Formula; Symmetry; Case; Theory; Remark; Result
hexagonal HfTaN2(11-20); P-6m2; slab thickness = 9.1 Å; GGA-PBE; -; "average nearest-neighbor distance ⟨dNN⟩ 2.142 Å; vertical distance between the film's topmost and bottommost nuclei 7.631 Å; smallest interatomic separation 2.019 Å"
cubic manganese disulfide(0 0 1); Fd-3m; slab thickness = 9.3 Å; GGA-PBEsol; -; "average nearest-neighbor distance ⟨dNN⟩ 2.243 Å; vertical distance between the film's topmost and bottommost nuclei 6.912 Å; smallest interatomic separation 2.175 Å"
tetragonal AgCuSn(1 0 0); I4/mmm; slab thickness = 4.1 Å; GGA-PBEsol; -; "average nearest-neighbor distance ⟨dNN⟩ 2.572 Å; vertical distance between the film's topmost and bottommost nuclei 3.542 Å; smallest interatomic separation 2.495 Å"
In; Im-3m; (110) surface, 8.1 Å film; GGA-PBE; -; "average nearest-neighbor distance ⟨dNN⟩ 3.254 Å; vertical distance between the film's topmost and bottommost nuclei 5.288 Å; smallest interatomic separation 3.254 Å"
orthorhombic ordered Mo0.75W0.25Si2(0 1 0); Immm; slab thickness = 11.8 Å; GGA-PBE; -; "average nearest-neighbor distance ⟨dNN⟩ 2.563 Å; vertical distance between the film's topmost and bottommost nuclei 10.29 Å; smallest interatomic separation 2.515 Å"
Co2P; Pnma; (001) surface, 13.1 Å film; GGA-PBEsol; -; "average nearest-neighbor distance ⟨dNN⟩ 2.166 Å; vertical distance between the film's topmost and bottommost nuclei 11.56 Å; smallest interatomic separation 2.120 Å"
AlVO4; I-4m2; (100) surface, 3.7 Å film; GGA-PBE; -; "average nearest-neighbor distance ⟨dNN⟩ 1.762 Å; vertical distance between the film's topmost and bottommost nuclei 2.679 Å; smallest interatomic separation 1.682 Å"
rhombohedral AlTaCSi(11-20); R3m; slab thickness = 6.1 Å; GGA-PBE; -; "average nearest-neighbor distance ⟨dNN⟩ 2.128 Å; vertical distance between the film's topmost and bottommost nuclei 5.116 Å; smallest interatomic separation 1.980 Å"
hexagonal NiCu(11-20); P-6m2; slab thickness = 4.9 Å; GGA-PBEsol; -; "average nearest-neighbor distance ⟨dNN⟩ 2.381 Å; vertical distance between the film's topmost and bottommost nuclei 3.624 Å; smallest interatomic separation 2.348 Å"
BSb; Fmm2; sheet, 1 layer; rev-vdW-DF2; -; "average nearest-neighbor distance ⟨dNN⟩ 2.150 Å; distance between the outermost atomic planes 0.000 Å; length of lattice vector a 3.725 Å"
monoclinic ZrSnSSe3; Cm; ultrathin sheet, 2-layer; PBE+D3(BJ); -; "average nearest-neighbor distance ⟨dNN⟩ 2.633 Å; distance between the outermost atomic planes 9.460 Å; average spacing between neighboring layers 6.065 Å"
tetragonal bismuth oxysulfide(1 0 1); I4/mmm; slab thickness = 10.9 Å; GGA-PBEsol; -; "average nearest-neighbor distance ⟨dNN⟩ 2.326 Å; vertical distance between the film's topmost and bottommost nuclei 9.568 Å; smallest interatomic separation 2.159 Å"
monoclinic FeCo4(1 0 0); C2/m; slab thickness = 10.7 Å; GGA-PBEsol; -; "average nearest-neighbor distance ⟨dNN⟩ 2.413 Å; vertical distance between the film's topmost and bottommost nuclei 9.749 Å; smallest interatomic separation 2.393 Å"
IrPd; P4/mmm; (110) surface, 9.7 Å film; GGA-PBE; -; "average nearest-neighbor distance ⟨dNN⟩ 2.679 Å; vertical distance between the film's topmost and bottommost nuclei 7.896 Å; smallest interatomic separation 2.611 Å"
PtNi3Al4; P4/mmm; (110) surface, 10.2 Å film; GGA-PBEsol; -; "average nearest-neighbor distance ⟨dNN⟩ 2.461 Å; vertical distance between the film's topmost and bottommost nuclei 8.450 Å; smallest interatomic separation 2.373 Å"
C16 Al2Cu(1 0 0); -; slab thickness = 9.1 Å; GGA-PBE; -; "average nearest-neighbor distance ⟨dNN⟩ 2.487 Å; vertical distance between the film's topmost and bottommost nuclei 7.328 Å"
orthorhombic YAlSi(1 1 0); Cmcm; slab thickness = 11.2 Å; GGA-PBE; -; "average nearest-neighbor distance ⟨dNN⟩ 2.722 Å; vertical distance between the film's topmost and bottommost nuclei 10.47 Å; smallest interatomic separation 2.606 Å"
orthorhombic CoPdGe2(1 0 0); Pmn2_1; slab thickness = 10.2 Å; GGA-PBEsol; -; "average nearest-neighbor distance ⟨dNN⟩ 2.345 Å; vertical distance between the film's topmost and bottommost nuclei 8.568 Å; smallest interatomic separation 2.266 Å"
monoclinic FeTi2S4(0 0 1); C2/m; slab thickness = 5.0 Å; LDA; doubtful; "average nearest-neighbor distance ⟨dNN⟩ 2.227 Å; vertical distance between the film's topmost and bottommost nuclei 4.402 Å; smallest interatomic separation 2.195 Å"
InGaSb2; Pmn21; (100) surface, 8.8 Å film; LDA; -; "average nearest-neighbor distance ⟨dNN⟩ 2.654 Å; vertical distance between the film's topmost and bottommost nuclei 7.396 Å; smallest interatomic separation 2.586 Å"
monoclinic In2Al2BAs5(0 1 0); Cm; slab thickness = 7.9 Å; GGA-PBEsol; -; "average nearest-neighbor distance ⟨dNN⟩ 2.329 Å; vertical distance between the film's topmost and bottommost nuclei 6.987 Å; smallest interatomic separation 2.042 Å"
NiFe; Pmma; (001) surface, 4.3 Å film; GGA-PBEsol; -; "average nearest-neighbor distance ⟨dNN⟩ 2.413 Å; vertical distance between the film's topmost and bottommost nuclei 2.533 Å; smallest interatomic separation 2.413 Å"
tetragonal Zr2PtCu(1 1 0); P4/mmm; slab thickness = 4.7 Å; GGA-PBEsol; -; "average nearest-neighbor distance ⟨dNN⟩ 2.670 Å; vertical distance between the film's topmost and bottommost nuclei 2.484 Å; smallest interatomic separation 2.658 Å"
orthorhombic AgBiS(0 1 0); Pnma; slab thickness = 8.8 Å; GGA-PBE; -; "average nearest-neighbor distance ⟨dNN⟩ 2.496 Å; vertical distance between the film's topmost and bottommost nuclei 7.110 Å; smallest interatomic separation 2.446 Å"
LiMg2Ga; Fm-3m; (110) surface, 6.9 Å film; LDA; -; "average nearest-neighbor distance ⟨dNN⟩ 2.815 Å; vertical distance between the film's topmost and bottommost nuclei 5.228 Å; smallest interatomic separation 2.798 Å"
SbAsO4; P21/m; sheet, 2 layers; r2SCAN+D3(BJ); -; "average nearest-neighbor distance ⟨dNN⟩ 1.746 Å; distance between the outermost atomic planes 8.728 Å; average spacing between neighboring layers 5.372 Å"
orthorhombic ordered Sn0.5Ge0.5Se; Pmc2_1; ultrathin sheet, 1-layer slab; rVV10; -; "average nearest-neighbor distance ⟨dNN⟩ 2.658 Å; distance between the outermost atomic planes 2.730 Å; length of lattice vector a 4.146 Å; cell parameter along the b axis 4.463 Å"
orthorhombic CoCuGe2(1 0 0); Pmn2_1; slab thickness = 8.7 Å; GGA-PBEsol; -; "average nearest-neighbor distance ⟨dNN⟩ 2.323 Å; vertical distance between the film's topmost and bottommost nuclei 6.970 Å; smallest interatomic separation 2.269 Å"
delta′-dititanium nitride(0 0 1); -; slab thickness = 8.8 Å; GGA-PBEsol; -; "average nearest-neighbor distance ⟨dNN⟩ 2.041 Å; vertical distance between the film's topmost and bottommost nuclei 6.819 Å; smallest interatomic separation 2.012 Å"
MgO; Fm-3m; (110) surface, 22.5 Å film; GGA-PBE; -; "average nearest-neighbor distance ⟨dNN⟩ 2.096 Å; vertical distance between the film's topmost and bottommost nuclei 20.97 Å; smallest interatomic separation 2.019 Å"
monoclinic Co3PdGe4(1 0 0); C2/m; slab thickness = 5.8 Å; GGA-PBE; -; "average nearest-neighbor distance ⟨dNN⟩ 2.377 Å; vertical distance between the film's topmost and bottommost nuclei 4.511 Å; smallest interatomic separation 2.285 Å"
boron phosphide; -; film, in (110) orientation,, ~10 Å thick, outermost P replaced by As; GGA-PBEsol; -; "average nearest-neighbor distance ⟨dNN⟩ 1.935 Å; distance between the outermost atomic planes 8.612 Å; substituent–host nearest-neighbor distance in the film 1.995 Å"